r2SCAN predicts that Co substituting for Si at the coincidence interface of Si-terminated CoSi2(111) with N-terminated wurtzite AlN(000-1) (most stable site, 1.10 nm² per antisite atom, 9:13 coincidence of surface unit cells, 13.9° in-plane rotation, strain in AlN of 0.7% and 0.7%) (remark: an idealized interface, with no sites tried inside the AlN) has a shortest Co-Si distance from the antisite atom of 2.27 Å, a shortest Co-Co distance from the antisite atom of 2.51 Å, a Bader charge of the Co antisite atom of -0.15 e, a Hirshfeld magnetic moment of the Co antisite atom of 0.13 μB and a Voronoi volume of the Co antisite atom of 11.7 Å³.